Within HSE06, an O vacancy with added H and F near the interface of monoclinic HfO2(001) on amorphous SiO2 (0.2 Å into the monoclinic HfO2 from interface 1) (remark: one site in one model; the defect moves or rebonds away from this site; includes a wider rearrangement of the stack; not checked against measurements) is found to have a passivation reaction energy (negative if exothermic) exchanging atoms with H2 molecules and F2 molecules (Fermi level at mid-gap of monoclinic HfO2) of -2.96 eV and a passivation reaction energy (negative if exothermic) from HF (Fermi level at mid-gap of monoclinic HfO2) of -0.05 eV.